Simulation summary

formula; space group; method; result
Br1 Cl6 K1 V1; C2; r²SCAN+rVV10; atomic volume 28.8 A^3/atom
Ni2 Rh1 Se6; C2/m; r²SCAN+rVV10; magnetization M 0.00 μB/atom